Calculated properties

rhombohedral InGaZnO4 (R3m) with La substituting for 25% of the Zn (3.1×10²¹ dopants per cm³), periodically doped crystal, Ga and Zn segregated by layer, neutral dopants, cell held at the pristine r2SCAN size and shape, no spin-orbit interaction by DFT-r2SCAN (remark: not checked against measurements) -> EF − EC (undoped host with the same number of electrons in jellium) 1.997 eV
4H-SiC:As (P63mc, 1.56% of C sites, [As] = 7.6×10²⁰ cm⁻³), periodic neutral impurity centers of 3m symmetry, hexagonal site with a first shell of 4 Si, pristine r2SCAN lattice vectors, non-SOC calculation by LAK on r2SCAN geometries (remark: not checked against measurements; another form is close in energy, and other methods may prefer it; the Fermi level is uncertain) -> height of the Fermi level above the conduction band bottom 0.297 eV
3C polytype of SiC (F-43m) in which arsenic substitutes for 1.56% of the silicon atoms (7.6×10²⁰ dopants per cm³), neutral dopants in a periodic supercell, undoped r2SCAN lattice parameters, without SOC by LAK on r2SCAN geometries (remark: not checked against measurements) -> rigid-band Fermi level above the CBM of the pristine host at the same electron density 0.410 eV, density of states at the Fermi energy for a rigid-band model of the pristine host with equal electron density 3e+21 per eV per cm³
4H-SiC (P63mc) doped with antimony to 1.0×10²¹ cm⁻³ (2.08% of the silicon sites), periodic neutral impurity centers of 3m symmetry, hexagonal site with a first shell of 4 C, pristine r2SCAN lattice vectors, non-SOC calculation by LAK on r2SCAN geometries (remark: not checked against measurements; another form is close in energy, and other methods may prefer it) -> height of the Fermi level above the conduction band bottom 0.330 eV
P63mc phase of ZnO incorporating 2.6×10²¹ F atoms per cm³ in place of 6.25% of its O atoms, neutral dopants in a periodic supercell, undoped r2SCAN lattice parameters, without SOC by TASK on r2SCAN geometries (remark: not checked against measurements) -> EF − EC (undoped host with the same number of electrons in jellium) 1.741 eV
Si3Ge in the P-4m2 structure with 12.5% Bi occupancy of the Ge sublattice (1.5×10²¹ cm⁻³), ordered alloy phase, periodic dopants in the neutral charge state, undoped r2SCAN lattice vectors, spin-orbit effects omitted by LAK on r2SCAN geometries (remark: not checked against measurements; the sampled k-points may miss some valleys) -> EF − EC (undoped host with the same number of electrons in jellium) 0.492 eV
3C polytype of SiC (F-43m) in which tellurium substitutes for 1.56% of the silicon atoms (7.6×10²⁰ dopants per cm³), neutral dopants in a periodic supercell, undoped r2SCAN lattice parameters, without SOC by LAK on r2SCAN geometries (remark: not checked against measurements) -> height of the Fermi level above the conduction band bottom 0.588 eV
β polymorph of Ga2O3 (C2/m) with 9.5×10²⁰ cerium atoms per cm³ in place of 2.5% of its gallium atoms, neutral dopant in a periodic supercell, site coordinated by 6 O, undoped r2SCAN lattice parameters, without SOC by TASK on r2SCAN geometries (remark: not checked against measurements; dopant states pin the Fermi level, so the carrier count is an estimate) -> height of the Fermi level above the conduction band bottom 0.433 eV
4H-SiC (P63mc) with P on 2.78% of the C sites (1.3×10²¹ cm⁻³), periodic array of neutral dopants, site beside 4 Si (hexagonal), at the undoped r2SCAN lattice, site symmetry 3m, no spin-orbit coupling by LAK on r2SCAN geometries (remark: not checked against measurements; another form is close in energy, and other methods may prefer it) -> height of the Fermi level above the conduction band bottom 0.329 eV
Fd-3m germanium host with arsenic impurities at 3.12% occupancy of the Ge site (1.4×10²¹ cm⁻³), periodic dopants in the neutral charge state, undoped r2SCAN lattice vectors, spin-orbit effects omitted, bottom of the conduction band taken at L by LAK on r2SCAN geometries (remark: not checked against measurements) -> rigid-band Fermi level above the CBM of the pristine host at the same electron density 0.487 eV, density of states at the Fermi energy for a rigid-band model of the pristine host with equal electron density 7.5e+21 per eV per cm³
β polymorph of Ga2O3 (C2/m) with 6.3×10²⁰ tin atoms per cm³ in place of 1.67% of its gallium atoms, ordered array of neutral impurities, 6 nearest-neighbor O, pure host's r2SCAN lattice, local symmetry Cs, spin-orbit coupling neglected by DFT-r2SCAN (remark: not checked against measurements) -> rigid-band Fermi level above the CBM of the pristine host at the same electron density 0.838 eV, density of states at the Fermi energy for a rigid-band model of the pristine host with equal electron density 1.4e+21 per eV per cm³
4H-SiC (P63mc) doped with bismuth to 1.0×10²¹ cm⁻³ (2.08% of the carbon sites), periodic neutral impurity centers of 3m symmetry, hexagonal site with a first shell of 4 Si, pristine r2SCAN lattice vectors, non-SOC calculation by HSE06 on r2SCAN geometries (remark: not checked against measurements; another form is close in energy, and other methods may prefer it) -> rigid-band Fermi level above the CBM of the pristine host at the same electron density 0.329 eV, density of states at the Fermi energy for a rigid-band model of the pristine host with equal electron density 6.5e+21 per eV per cm³
P63mc phase of GaN incorporating 1.2×10²¹ Sn atoms per cm³ in place of 2.78% of its Ga atoms, neutral dopants in a periodic supercell, undoped r2SCAN lattice parameters, without SOC by HSE06 on r2SCAN geometries (remark: not checked against measurements) -> height of the Fermi level above the conduction band bottom 1.269 eV
4H-SiC (P63mc) doped with antimony to 1.3×10²¹ cm⁻³ (2.78% of the silicon sites), neutral dopants periodically arranged on quasi-cubic sites (4 C neighbors, symmetry 3m), undoped lattice constants from r2SCAN, SOC omitted by HSE06 on r2SCAN geometries (remark: not checked against measurements; another form is close in energy, and other methods may prefer it) -> height of the Fermi level above the conduction band bottom 0.381 eV
Ge-site P-doped Si3Ge (P-4m2, P/(P+Ge) = 6.25%, N_P = 7.5×10²⁰ cm⁻³), ordered alloy phase, periodic dopants in the neutral charge state, undoped r2SCAN lattice vectors, spin-orbit effects omitted by DFT-r2SCAN (remark: not checked against measurements; the sampled k-points may miss some valleys) -> height of the Fermi level above the conduction band bottom 0.406 eV
Cl-doped In2O3 (Ia-3, 9.5×10²⁰ cm⁻³, 2.08% of O sites substituted), neutral dopants in a periodic supercell, undoped r2SCAN lattice parameters, without SOC by HSE06 on r2SCAN geometries (remark: not checked against measurements) -> height of the Fermi level above the conduction band bottom 1.216 eV
Ge-site P-doped Si3Ge (P-4m2, P/(P+Ge) = 3.12%, N_P = 3.8×10²⁰ cm⁻³), ordered alloy phase, periodic dopants in the neutral charge state, undoped r2SCAN lattice vectors, spin-orbit effects omitted by TASK on r2SCAN geometries (remark: not checked against measurements) -> rigid-band Fermi level above the CBM of the pristine host at the same electron density 0.347 eV, density of states at the Fermi energy for a rigid-band model of the pristine host with equal electron density 2.8e+21 per eV per cm³
3C polytype of SiC (F-43m) in which antimony substitutes for 0.926% of the carbon atoms (4.5×10²⁰ dopants per cm³), neutral dopants in a periodic supercell, undoped r2SCAN lattice parameters, without SOC by DFT-r2SCAN (remark: not checked against measurements) -> EF − EC (undoped host with the same number of electrons in jellium) 0.305 eV
P-4m2 Si3Ge with 2.5×10²⁰ As atoms/cm³ occupying 2.08% of the Ge positions, ordered alloy phase, periodic dopants in the neutral charge state, undoped r2SCAN lattice vectors, spin-orbit effects omitted by TASK on r2SCAN geometries (remark: not checked against measurements) -> rigid-band Fermi level above the CBM of the pristine host at the same electron density 0.297 eV, density of states at the Fermi energy for a rigid-band model of the pristine host with equal electron density 2.2e+21 per eV per cm³
heavily hydrogen-doped SnO2 (P42/mnm) with 1.56% oxygen-site substitution (8.6×10²⁰ cm⁻³), neutral dopants in a periodic supercell, undoped r2SCAN lattice parameters, without SOC by DFT-r2SCAN (remark: not checked against measurements) -> rigid-band Fermi level above the CBM of the pristine host at the same electron density 1.115 eV, density of states at the Fermi energy for a rigid-band model of the pristine host with equal electron density 1.5e+21 per eV per cm³
InGaZnO4 (R3m) with Ti on 11.1% of the Ga sites (1.4×10²¹ cm⁻³), crystal with Ga and Zn in separate layers, periodic array of neutral dopants, at the undoped r2SCAN lattice, no spin-orbit coupling by TASK on r2SCAN geometries (remark: not checked against measurements; dopant states pin the Fermi level, so the carrier count is an estimate) -> rigid-band Fermi level above the CBM of the pristine host at the same electron density 1.112 eV, density of states at the Fermi energy for a rigid-band model of the pristine host with equal electron density 1.9e+21 per eV per cm³
InGaZnO4 (R3m) with Ta on 6.25% of the In sites (7.7×10²⁰ cm⁻³), crystal with Ga and Zn in separate layers, periodic array of neutral dopants, at the undoped r2SCAN lattice, no spin-orbit coupling by TASK on r2SCAN geometries (remark: not checked against measurements; the Fermi level is uncertain) -> height of the Fermi level above the conduction band bottom 1.274 eV
rhombohedral InGaZnO4 (R3m) with Ge substituting for 11.1% of the In (1.4×10²¹ dopants per cm³), periodically doped crystal, Ga and Zn segregated by layer, neutral dopants, cell held at the pristine r2SCAN size and shape, no spin-orbit interaction by LAK on r2SCAN geometries (remark: not checked against measurements) -> EF − EC (undoped host with the same number of electrons in jellium) 1.312 eV
rhombohedral InGaZnO4 (R3m) with Hf substituting for 11.1% of the Zn (1.4×10²¹ dopants per cm³), periodically doped crystal, Ga and Zn segregated by layer, neutral dopants, cell held at the pristine r2SCAN size and shape, no spin-orbit interaction by DFT-r2SCAN (remark: not checked against measurements) -> height of the Fermi level above the conduction band bottom 1.835 eV